First-principles data

Compound & Case & Theory & Remark & I$_{IR}$ per cell (E ⊥ surface) [km/mol] \\
\hline
β-Si$_3$N$_4$(0001) (NH$_2$: 6.0 nm⁻², NH: 6.0 nm⁻²) & band of the antisymmetric N-B stretch of BH2 bonded to B and N (2 modes per cell) at the reacting site after the step N-H* + B2H6 → N-B2H5* + H2, lateral cell size 1.5 nm² & rev-vdW-DF2 & not checked against measurements; the product may have lower forms & 20 \\
α-cristobalite SiO2(101) with 4.9 single silanols per nm² & band of the C-C stretch of CH3 bonded to C (mixed with the rock of CH3 bonded to C; skeletal bend at C bonded to three C and N; the highest in wavenumber of 3 such; 4 modes per cell) at the reacting site after the step O-H* + Mo(NtBu)2(NMe2)2 → O-Mo(NtBu)2(NMe2)* + HNMe2, 1.6 nm² cell & r²SCAN+rVV10 & not checked against measurements; the product may have lower forms & 16 \\
amorphous InGaZnO4 with 6.9 OH per nm² & band of the Ga-O stretch of OH bonded to Ga (the higher in wavenumber of 2 such; one mode per cell) at the reacting site after the step O-ZrCl3* + H2O → O-ZrCl2(OH)* + HCl (earlier: ZrCl4 binds at O-H and loses Cl as HCl), 1.2 nm² cell & rev-vdW-DF2 & not checked against measurements; one small patch, and a learned potential made the glass; other bonds also changed, which the equation doesn't show; the product may have lower forms & 2.0 \\
bare Ru(0001) & band of the C-H stretch of CH3 bonded to C (the higher in wavenumber of 2 such; one mode per cell) at the reacting site after the step AlMe2(OiPr) → AlMe(OiPr)* + Me*, 1.0 nm² cell & rev-vdW-DF2 & not checked against measurements; the product may have lower forms & 14 \\
H-covered Si(001)-2×1 & band of the bend of GeH bonded to three Si (2 modes per cell) at the reacting site before the step BH3(g) + H* → BH2* + H2(g) (at a surface Ge atom next to Si), 2.4 nm² cell & rev-vdW-DF2 & not checked against measurements & 0.1 \\
pristine (010) face of beta-Ga$_2$O$_3$ & band of the Hf-O stretch of O bonded to two Ga and Hf (mixed with the Ga-O stretch of O bonded to two Ga and Hf; skeletal bend at Ga bonded to five O; one mode per cell) at the reacting site after the step HfCl4 → HfCl3* + Cl*, lateral cell size 1.4 nm² & GGA-PBEsol & not checked against measurements; other bonds also changed, which the equation doesn't show; the product may have lower forms & 26 \\